Computed values

1. a C dangling bond (backed by three Si, a C adatom over a second-layer C) near the interface of SiO2 on the polar faces of 4H-SiC, 0.4 Å into the amorphous SiO2 from interface 1, the Si face, (0001), of 4H-SiC against SiO2: HSE06 (remark: one site in one model; this method missed its lab check) disproportionation energy U_eff for 2 D^q → D^(q+1) + D^(q−1), q = 0 0.78 eV
2. the aqueous cleavage of the Zr-N bond of Zr(OH)3-NHZr(OH)3 (a cluster model of the oxidised surface of a nitride of Zr) by HF with H3O⁺, 3 further explicit waters, etchant at 1 mol/L, its parts already together, a path on which the metal first binds the new group: LC-ωPBE-D3(BJ)/SMD//B3LYP-D4 (remark: this method missed its lab check; rough, as its top isn't a saddle; the metal has fewer neighbors than in many solids, so may react far more easily than its film; the metal may hold too few waters; ωB97M-V's barriers on metals are below measured ones; forms with a further bridge, which can be much lower, were left out) Δ‡G at 25 °C (greatest increase from the reactants or any preceding local minimum) 58.8 kJ/mol, log10 of the per-bond transition state theory rate in s⁻¹ at 25 °C with 1 M preformed etchant complex 2.5
3. amorphous InGaZnO_x (In/Ga/Zn molar ratio 1/3/2), O atom (bonded to 3 Ga at 1.86 to 1.89 Å) (the lower in coupling of 2 such), defect-free, quenched sample 4: r2SCAN with semicore states (remark: such values missed their lab check; a learned potential made the glass) C_Q(¹⁷O) 6.01 MHz
4. three-step thermal ALD of Rh on the Rh(111) surface (Rh(acac)(CO)2 → CH3CH2I → H2), doses: 10 Pa for 2 s then 100 Pa for 10 s then 100 Pa for 10 s, with 5 s purges, acac: acetylacetonate: a mean-field microkinetic model on optB88-vdW//rev-vdW-DF2 (worse than guessing on published processes) (remark: this model missed its lab check; the model has no sink for the precursor's carbon, so any that stays limits growth; saturation is unsure, as dense layers rebuild the surface; unlimited, CVD-like growth from an endless supply of gas, with solid C favoured) net number of Rh atoms deposited per unit area per cycle at 300 °C 26 atoms/nm², net number of Rh atoms deposited per unit area per cycle at 400 °C 520 atoms/nm²
5. bare Ru(0001), reaction Ru(dmbd)(CO)3 → Ru(dmbd)(CO)2* + CO* (Ru(dmbd)(CO)3 = tricarbonyl(2,3-dimethylbutadiene)ruthenium) at a full inhibitor layer of ethanol (bound by EtOH → C2H5O* + ½ H2; 5.7 per nm²), 1.57 nm² cell: r2SCAN+rVV10 (remark: not checked against measurements; the inhibitors move aside, over an unknown barrier) reaction energy from the separated reactants to the adsorbed products -1.34 eV
6. rutile TiO2 with 2 Al for Ti and 1 O vacancy in 16 formula units, lowest arrangement found, (110) film clamped to the lattice of RuO2, space group Cm: r2SCAN+rVV10 (remark: not checked against measurements; the rutile cell can't hold a distortion that may lower it; for one orientation of the dopants) elastic strain energy relative to the stress-free state 92.1 meV per formula unit, mean in-plane stress (positive for tension) 6.2 GPa, imposed in-plane lattice strain via the basal cell edge (+ = tensile) -2.24 %, εin-plane imposed through lattice constant c (tensile strain positive) 5.62 %
7. Nb substituting for Li at a (11-20)-oriented 180° domain wall in R3c LiNbO3, the Y wall, charge +4, defect at (0.25, 0.25, 0.25) of the non-polar parent's rhombohedral cell, one defect per 82 Å² of wall: PBEsol on r2SCAN+rVV10 geometries (remark: not checked against measurements; a deeper place may be missing; uncorrected for its images' field, which can attract the wall) defect–domain-wall binding energy (positive = attractive) 0.065 eV
8. wurtzite GaN with Ca on 16.7% of the cation sites and Ti on 16.7% of the cation sites, stress-free, one quasi-random Ga32Ca8Ti8N48 cell: r2SCAN+rVV10 effective coordination of Ga atoms 3.9, mean bond length around Ga 1.955 Å, effective coordination of Ca atoms 4.0, mean bond length around Ca 2.279 Å, effective coordination of Ti atoms 3.9, mean bond length around Ti 1.926 Å
9. wurtzite cadmium(II) selenide, B interstitial (B_i), with the pure elements as reservoirs: HSE06 (remark: a lower state may be missing; not checked against measurements) E_form (EF at midgap) 2.80 eV, defect charge state q (EF at midgap) 3 e, charge-state +3 formation energy (EF at the VB maximum) 0.43 eV, charge-state +1 formation energy (EF at the VB maximum) 2.62 eV
10. gaseous NHtBu, name: tert-butylaminyl radical: PBE0-D3(BJ)//ωB97X-D3(BJ) (remark: not checked against measurements) IP_vert 9.69 eV, adiabatic ionization potential with rearrangement of the cation 4.94 eV, E(neutral) − E(anion) with both at the neutral equilibrium geometry 0.45 eV, vertical electron detachment energy of the anion 0.68 eV
11. boron nitride (space group F-43m, cubic), Co interstitial (Co_i): r2SCAN (remark: a lower state may be missing) Co site-projected magnetic moment inside the PAW augmentation sphere, defect charge +1 1.56 μ_B, Co site-projected magnetic moment inside the PAW augmentation sphere, defect charge 0 0.95 μ_B
12. amorphous InGaZnO_x (In/Ga/Zn molar ratio 1/1/2), O atom (neighbours Zn at 1.95 Å (which has 4 O), In at 2.18 Å (4 O), In at 2.19 Å (6 O), In at 2.23 Å (5 O); 2.85 Å from the defect) at an O vacancy (charge +1; the missing O was bonded to 2 In and 2 Zn; nearest metals Zn at 1.9 Å, In at 2.0 Å, In at 2.5 Å, Zn at 3.0 Å and Ga at 3.4 Å): LAK on r2SCAN geometries (remark: not checked against measurements; a learned potential made the glass; this form is never the stable one in HSE06) isotropic component of the ¹⁷O hyperfine tensor -58.7 MHz, ¹⁷O hyperfine principal value (smallest in magnitude) -49.2 MHz, oxygen-17 principal hyperfine parameter A of intermediate magnitude -49.4 MHz, ¹⁷O hyperfine coupling Azz (largest-magnitude principal value) -77.5 MHz